Simulation summary

## tetragonal TaW3Mo2 intermetallic (space group P4/mmm)
HISS results
D(E) averaged from about 0.4 eV below to about 0.4 eV above EF: 0.317 states/eV per atom

## monoclinic ordered MgGeSb1.5As0.5 (space group C2)
LC-ωPBE results
calculated bandgap: 5.10 eV

## brownmillerite Sr2In2O5, point defect Al_In (6-fold site), sublattice concentration 1/8
DFT-PBEsol results
substitution energy E_sub: -3.45 eV

## monoclinic bismuth aluminum oxide (BiAl3O6) (space group C2)
DFT-PBEsol results
calculated bandgap: 3.50 eV

## CrSeBr (space group P3m1), sheet, 3 layers
HSEsol results
magnetization M: 1.00 μB per atom

## trigonal tantalum rhenium silicide (TaReSi) (space group P31m)
TM results
D(E) averaged from about 0.4 eV below to about 0.4 eV above EF: 0.548 states/eV per atom

## monoclinic cobalt platinum nickel silicide (CoPt4Ni3Si8) (space group Pm), point defect Zn_Pt (site 1 of 4), sublattice concentration 1/8
hybrid DFT (HSE06) results
remark: doubtful: it includes the strain energy of another functional's geometry
substitution energy E_sub: 2.74 eV

## tetragonal GeSi2 (space group I41/amd), neutral point defect Si_Ge, 30-atom cell, Ge-rich growth conditions
DFT (r2SCAN) results
E_f: -0.04 eV

## rhombohedral LaH2Cl (space group R-3m), nanosheet, 2-layer slab
PET-OMat-S+D3(BJ) (machine-learned potential) results
energy of cleavage: 0.29 J m⁻²

## ZrRhPdAl (space group I-4m2)
PET-OMat-S (machine-learned potential) results
remark: without LO-TO splitting
ω_max(Γ): 284 cm^-1

## Cr3Si4 (space group I4/mmm), Al substituting for Si (next to 6 Cr and 4 Si), 1 in 20
hybrid DFT (HSE06) results
D(E) averaged from about 0.4 eV below to about 0.4 eV above EF: 0.207 states/eV per atom

## Zr2NbIn intermetallic, film with its surfaces parallel to the (110) planes, thickness ≈ 12 Å, Pb substituted for the outermost In
MS-B86bl results
D(E) averaged from about 0.2 eV below to about 0.2 eV above EF: 1.149 states/eV per atom

## tetragonal lanthanum zinc rhodium germanide (LaZnRhGe2) (space group I-4m2), neutral point defect V_Ge, cell size N_atoms = 25
r²SCAN+SOC results
D(E) averaged from about 0.4 eV below to about 0.4 eV above EF: 0.542 states/eV per atom

## NiAs-type TiS, point defect Ta_Ti, sublattice concentration 1/18
DFT-PBEsol results
D(E) averaged from about 0.4 eV below to about 0.4 eV above EF: 0.546 states/eV per atom

## trigonal Sc2Pd3Al intermetallic (space group P-3m1), point defect Cd_Al, sublattice concentration 1/8
DFT (r2SCAN) results
D(E) averaged from about 0.4 eV below to about 0.4 eV above EF: 0.530 states/eV per atom

## hexagonal MgCu2In intermetallic (space group P63/mmc)
PET-OMAD-S (machine-learned potential) results
volume per atom: 16.3 Å^3/atom

## orthorhombic TiTaW2 intermetallic (space group Imm2), (010)-oriented surface, 6.8 Å slab
r²SCAN+rVV10 results
remark: doubtful: it includes the strain energy of another functional's geometry
surface energy σ: 3.17 J m⁻²

## orthorhombic HfAgZn14 intermetallic (space group Amm2), neutral point defect V_Zn (next to 12 Zn), 32-atom simulation cell, with respect to the elemental phases
hybrid DFT (HSE06) results
remark: doubtful: it includes the strain energy of another functional's geometry
E_f: 0.42 eV

## Y2Pd6P3 (space group P31m), neutral Y-on-Pd antisite (3-fold site), 33-atom cell
r²SCAN-L results
D(E) averaged from about 0.4 eV below to about 0.4 eV above EF: 0.443 states/eV per atom

## Ba2UMnS6 (space group Fm-3m)
DFT-PBEsol results
ΔHf: -1.51 eV/atom

## Sc2ZrIn intermetallic, film with its surfaces parallel to the (100) planes, t_film ≈ 13 Å, surface ∥ parent {110}_tet
DFT (r2SCAN) results
calculated bandgap: 0.00 eV

## (100) tetragonal Ag2HgSiSe4 surface (space group I-42m), 14.6 Å slab
hybrid DFT (HSE06) results
calculated bandgap: 1.16 eV

## monoclinic Ni3Ag6In2 intermetallic (space group C2/m)
hybrid DFT (HSE06) results
calculated bandgap: 0.00 eV

## tetragonal lanthanum palladium oxide (LaPd2O4) (space group I41/a)
DFT (r2SCAN) results
unit-cell parameter a: 5.932 Å
lattice parameter c: 10.31 Å

## tetragonal Ga2S2Te (space group I41md), point defect I_Te, sublattice concentration 1/6
DFT (r2SCAN) results
substitution energy E_sub: 1.22 eV

## orthorhombic VRh intermetallic (space group Cmmm)
rev-vdW-DF2 results
D(E) averaged from about 0.2 eV below to about 0.2 eV above EF: 0.762 states/eV per atom
⟨vF⟩: 2.755 10⁵ m/s

## Nb2VAu (space group P4/mmm)
CHGNet 0.3.0 (machine-learned potential) results
volume per atom: 17.0 Å^3/atom

## Sc3BiTe2, (001) film, about 12 Å thick (on the ordered crystal's own axes)
DFT-PBEsol results
unit-cell parameter a: 4.139 Å
length of lattice vector b: 5.845 Å
average distance from each atom to its closest neighbor: 2.880 Å
vertical distance between the top and bottom atoms: 10.74 Å

## SrAuP (space group P-6m2), (11-20) surface, 8.6 Å film
DFT-PBEsol results
ionization potential: 3.58 eV

## orthorhombic Ca2LaIr intermetallic (space group Pnma), (100)-oriented surface, 7.5 Å slab
DFT-PBEsol results
surface energy σ: 0.72 J m⁻²

## tetragonal magnesium copper tin telluride (MgCu2SnTe4) (space group P-42m), point defect Cd_Cu, dopant: Cd, 12.5%
DFT (r2SCAN) results
unit-cell parameter a: 6.269 Å
lattice parameter c: 6.263 Å
⟨dNN⟩ (dopant site, 4-fold coordination): 2.832 Å
relative change in mean atomic volume: 2.649 %

## CuPS (space group Pnma), Te substituting for P, 1 in 8
MS1 results
D(E) averaged from about 0.4 eV below to about 0.4 eV above EF: 0.131 states/eV per atom